Calculations on a sheet of SnGeTe2 [Pmc21] (2 layers) with HSE (remark: doubtful: the cells may differ in a second way, such as a distortion that only some of them made, so their differences needn't come from the stated change) yield an EA of 3.17 eV. With GGA-PBEsol, we obtain for a (100) film of SrScSn (about 7 Å thick (on the ordered crystal's own axes), with Zr for the outermost Sc) a calculated energy gap of 0.00 eV. Calculations on Ni substituting for Ag in hcp Ag [P63/mmc] (1 in 36) with r²SCAN yield a unit-cell parameter a of 2.893 Å, a c of 4.736 Å, a mean dopant–neighbour distance over the 12 closest atoms of 2.844 Å and a relative change in mean atomic volume of -1.111 %. Calculations on a Ti2W2C3(010) slab [C2/m, no. 12] (7.6 Å film) with r2SCAN+SOC yield a calculated energy gap of 0.00 eV.